{"compound": "NiIr2O6", "space_group": "P321", "system": "(10-10) surface, slab: large", "method": "learned potential, on a structure that it relaxed and DFT didn't", "MLIP adsorption energy of H (MLIP-relaxed structure, no DFT relaxation) [eV]": -1.72, "MLIP adsorption energy of S (MLIP-relaxed structure, no DFT relaxation) [eV]": -0.72, "ΔE_H* − ΔE_S* (ML potential, geometry relaxed by the same potential and not by DFT) [eV]": -1.00}
{"compound": "BaPt2Al", "space_group": "Pmmn", "system": "(001) surface plane", "method": "learned potential, on a structure that it relaxed and DFT didn't", "MLIP adsorption energy of H (MLIP-relaxed structure, no DFT relaxation) [eV]": -0.24}
{"compound": "nickel(II) chromate (NiCrO4)", "space_group": "Cmcm", "system": "(011) surface plane, slab: large", "method": "learned potential, on a structure that it relaxed and DFT didn't", "MLIP adsorption energy of H (MLIP-relaxed structure, no DFT relaxation) [eV]": -0.95, "MLIP adsorption energy of S (MLIP-relaxed structure, no DFT relaxation) [eV]": 0.97, "ΔE_H* − ΔE_S* (ML potential, geometry relaxed by the same potential and not by DFT) [eV]": -1.93}
{"compound": "Ta2NbAu2", "space_group": "I4/mmm", "system": "(001) surface", "method": "learned potential, on a structure that it relaxed and DFT didn't", "MLIP adsorption energy of H (MLIP-relaxed structure, no DFT relaxation) [eV]": -0.14, "MLIP adsorption energy of CH3 at the MLIP-relaxed geometry, without DFT relaxation [eV]": 0.85, "adsorption energy difference (H minus CH3) from a machine-learning interatomic potential at its own optimized geometry without DFT reoptimization [eV]": -0.99}
{"compound": "MnPt5", "space_group": "Cmmm", "system": "(131) surface plane, slab: large", "method": "learned potential, on a structure that it relaxed and DFT didn't", "MLIP adsorption energy of H (MLIP-relaxed structure, no DFT relaxation) [eV]": -0.57, "MLIP adsorption energy of CH3 at the MLIP-relaxed geometry, without DFT relaxation [eV]": 0.32, "adsorption energy difference (H minus CH3) from a machine-learning interatomic potential at its own optimized geometry without DFT reoptimization [eV]": -0.89}
{"compound": "Nb25S48", "space_group": "Cm", "system": "(100) surface", "method": "learned potential, on a structure that it relaxed and DFT didn't", "MLIP adsorption energy of H (MLIP-relaxed structure, no DFT relaxation) [eV]": -0.27}
{"compound": "MnCu8", "space_group": "I4/mmm", "system": "(301) surface, slab: large", "method": "learned potential, on a structure that it relaxed and DFT didn't", "MLIP adsorption energy of H (MLIP-relaxed structure, no DFT relaxation) [eV]": -0.28, "MLIP adsorption energy of N (MLIP-relaxed structure, no DFT relaxation) [eV]": 0.98, "ΔE_H* − ΔE_N* (ML potential, geometry relaxed by the same potential and not by DFT) [eV]": -1.259}
{"compound": "Ni5Zn2Sb", "space_group": "I4/mmm", "system": "(114) surface plane, slab: large", "method": "learned potential, on a structure that it relaxed and DFT didn't", "MLIP adsorption energy of H (MLIP-relaxed structure, no DFT relaxation) [eV]": -0.787}
{"compound": "K2Pd3Te4", "space_group": "Fmmm", "system": "(001) surface plane", "method": "learned potential, on a structure that it relaxed and DFT didn't", "MLIP adsorption energy of H (MLIP-relaxed structure, no DFT relaxation) [eV]": 1.31}
{"compound": "Co3Si2", "space_group": "P-3m1", "system": "(0001) surface plane, slab: large", "method": "learned potential, on a structure that it relaxed and DFT didn't", "MLIP adsorption energy of H (MLIP-relaxed structure, no DFT relaxation) [eV]": 0.01, "MLIP adsorption energy of O (MLIP-relaxed structure, no DFT relaxation) [eV]": 0.06, "ΔE_H* − ΔE_O* (ML potential, geometry relaxed by the same potential and not by DFT) [eV]": -0.06}
{"compound": "Hf2CuGa3", "space_group": "Cm", "system": "(111) surface plane, slab: large", "method": "learned potential, on a structure that it relaxed and DFT didn't", "MLIP adsorption energy of H (MLIP-relaxed structure, no DFT relaxation) [eV]": -0.55, "MLIP adsorption energy of N (MLIP-relaxed structure, no DFT relaxation) [eV]": -1.48, "ΔE_H* − ΔE_N* (ML potential, geometry relaxed by the same potential and not by DFT) [eV]": 0.92}
{"compound": "G-phase Ta6Co16Si7", "system": "(110) surface plane, slab: large", "method": "learned potential, on a structure that it relaxed and DFT didn't", "MLIP adsorption energy of H (MLIP-relaxed structure, no DFT relaxation) [eV]": -1.02, "MLIP adsorption energy of OH at the MLIP-relaxed geometry, without DFT relaxation [eV]": -1.72, "adsorption energy difference (H minus OH) from a machine-learning interatomic potential at its own optimized geometry without DFT reoptimization [eV]": 0.70}
{"compound": "Zr2TcAl", "space_group": "Fm-3m", "system": "(110) surface plane, slab: large", "method": "learned potential, on a structure that it relaxed and DFT didn't", "MLIP adsorption energy of H (MLIP-relaxed structure, no DFT relaxation) [eV]": -1.165}
{"compound": "In2V2O7", "space_group": "C2/m", "system": "(010) surface", "method": "learned potential, on a structure that it relaxed and DFT didn't", "MLIP adsorption energy of H (MLIP-relaxed structure, no DFT relaxation) [eV]": -0.64, "MLIP adsorption energy of CH3 at the MLIP-relaxed geometry, without DFT relaxation [eV]": 0.21, "adsorption energy difference (H minus CH3) from a machine-learning interatomic potential at its own optimized geometry without DFT reoptimization [eV]": -0.85}
{"compound": "Ba2Ti6O13", "space_group": "C2/m", "system": "(100) surface plane, slab: large", "method": "learned potential, on a structure that it relaxed and DFT didn't", "MLIP adsorption energy of H (MLIP-relaxed structure, no DFT relaxation) [eV]": -0.59, "MLIP adsorption energy of S (MLIP-relaxed structure, no DFT relaxation) [eV]": -2.32, "ΔE_H* − ΔE_S* (ML potential, geometry relaxed by the same potential and not by DFT) [eV]": 1.73}
{"compound": "MgZn3S4", "space_group": "P-43m", "system": "(100) surface plane, slab: large", "method": "learned potential, on a structure that it relaxed and DFT didn't", "MLIP adsorption energy of H (MLIP-relaxed structure, no DFT relaxation) [eV]": 1.52}
{"compound": "Co2SnAs", "space_group": "P21/c", "system": "(010) surface, slab: large", "method": "learned potential, on a structure that it relaxed and DFT didn't", "MLIP adsorption energy of H (MLIP-relaxed structure, no DFT relaxation) [eV]": -0.437, "MLIP adsorption energy of CO at the MLIP-relaxed geometry, without DFT relaxation [eV]": -1.36, "adsorption energy difference (H minus CO) from a machine-learning interatomic potential at its own optimized geometry without DFT reoptimization [eV]": 0.93}
{"compound": "lacunar spinel GaNb4Se8", "system": "(100) surface plane, slab: large", "method": "learned potential, on a structure that it relaxed and DFT didn't", "MLIP adsorption energy of H (MLIP-relaxed structure, no DFT relaxation) [eV]": 0.28}
{"compound": "BiCu2O4", "space_group": "I4_1/a", "system": "(211) surface plane, slab: large", "method": "learned potential, on a structure that it relaxed and DFT didn't", "MLIP adsorption energy of H (MLIP-relaxed structure, no DFT relaxation) [eV]": -2.18, "MLIP adsorption energy of CH3 at the MLIP-relaxed geometry, without DFT relaxation [eV]": -0.95, "adsorption energy difference (H minus CH3) from a machine-learning interatomic potential at its own optimized geometry without DFT reoptimization [eV]": -1.24}
{"compound": "half-Heusler MnNiSb", "space_group": "F-43m", "system": "(110) surface, slab: large", "method": "learned potential, on a structure that it relaxed and DFT didn't", "MLIP adsorption energy of H (MLIP-relaxed structure, no DFT relaxation) [eV]": -0.49, "MLIP adsorption energy of CO at the MLIP-relaxed geometry, without DFT relaxation [eV]": -1.49, "adsorption energy difference (H minus CO) from a machine-learning interatomic potential at its own optimized geometry without DFT reoptimization [eV]": 1.00}
{"compound": "FeNi9Ga2", "space_group": "P4/mmm", "system": "(113) surface plane, slab: large", "method": "learned potential, on a structure that it relaxed and DFT didn't", "MLIP adsorption energy of H (MLIP-relaxed structure, no DFT relaxation) [eV]": -0.77, "MLIP adsorption energy of CO at the MLIP-relaxed geometry, without DFT relaxation [eV]": -1.703, "adsorption energy difference (H minus CO) from a machine-learning interatomic potential at its own optimized geometry without DFT reoptimization [eV]": 0.94}